PBEsol on HSE06 geometries run on cubic BN (boron nitride) in #216, hydrogen at an interstitial site, charge 0, spin 1/2, about C3v symmetry, nucleus: B with 1 H at 1.31 Å and 3 N at 1.51 Å, with the most spin finished: isotropic ¹¹B hyperfine coupling a = 32.4 MHz, axial ¹¹B hyperfine coupling b (A∥ = a + 2b) = 41.3 MHz, quadrupole coupling eQVzz/h of ¹¹B = -0.30 MHz, net spin on the atom (in its Voronoi cell) = 0.338 electrons